Crystal & Space group & Method & Remark & ΔE$_{f}$ [eV/atom] \\
\hline
rhombohedral Lu$_{4}$SiGe$_{3}$O$_{14}$ & R$\bar{3}$m, No. 166 & MACE-MPA-0 (machine-learned potential) & - & -2.94 \\
BaNiZnH6 & P-6m2 & r2SCAN & - & -0.26 \\
TaNi2 & I4/mmm & MACE-MPA-0 (machine-learned potential) & - & -0.33 \\
A15 Zr$_{3}$Au & - & rMS-RPBEl & - & -0.43 \\
tetragonal HfZrGe$_{2}$As$_{2}$ & P4mm, No. 99 & WC & - & -0.77 \\
Y3SbTe2 & P-3m1 & SCAN & - & -1.44 \\
trigonal NbMoGe$_{2}$ & P3m1, No. 156 & PET-OMat-S (machine-learned potential) & - & -0.16 \\
Sr2ZnCdO2Te2 & Cm & PBEsol & - & -1.55 \\
tetragonal Pd$_{5}$SnSi & P4/mmm, No. 123 & LDA & - & -0.65 \\
Cu5SbTe2 & I4/mmm & r2SCAN+rVV10 & - & -0.01 \\
tetragonal MgIn$_{2}$SnN$_{4}$ & I$\bar{4}$2m, No. 121 & LDA & - & -0.53 \\
cubic ScAgZnAl & F$\bar{4}$3m, No. 216 & RPA@r2SCAN & - & -0.30 \\
monoclinic Lu$_{2}$Ga$_{2}$P$_{2}$SbAs & P2, No. 3 & N12 & - & -0.42 \\
orthorhombic Ni$_{6}$TaSb & Cmmm, No. 65 & vdW-DF2 & - & -0.11 \\
WMoRuNi & Pmmm & r2SCAN & - & 0.01 \\
orthorhombic ZrGe$_{2}$ & Fddd, No. 70 & AM05 & doubtful: it includes the strain energy of another functional's geometry & -0.64 \\
Sc2ZrAuCu2Al3 & Amm2 & PBEsol & - & -0.54 \\
cubic RhSb & P2$_{1}$3, No. 198 & HSE06 & - & -0.47 \\
rhombohedral YCa$_{2}$SbO$_{6}$ & R3, No. 146 & AM05 & doubtful: it includes the strain energy of another functional's geometry & -2.64 \\
rhombohedral ScGaN$_{2}$ & R$\bar{3}$m, No. 166 & PET-OMAD-S (machine-learned potential) & - & -1.12 \\
PdInAgCu & P4mm & PBEsol & - & -0.08 \\
tetragonal Mg$_{2}$Y$_{2}$AgAu$_{3}$ & I4mm, No. 107 & vdW-DF & - & -0.64 \\
rhombohedral CdZn$_{6}$S$_{7}$ & R3m, No. 160 & LDA & doubtful: it includes the strain energy of another functional's geometry & -0.84 \\
cubic CuGaSn & F$\bar{4}$3m, No. 216 & r2SCAN & - & 0.01 \\